Within r2SCAN meta-GGA, an In atom (bonded to 5 O; 3.31 Å from the defect) at an O vacancy (charge 0; the missing O was bonded to 1 In, 1 Ga and 2 Zn; nearest metals Ga at 1.7 Å, Zn at 1.8 Å, Zn at 2.3 Å, In at 2.4 Å and Zn at 3.2 Å) in amorphous InGaZnO<sub>4</sub> (remark: such values missed their lab check, which had only other elements; a learned potential made the glass) is found to have a C_Q (e²qQ/h) of ¹¹⁵In of 282 MHz and an EFG asymmetry parameter η of 0.51.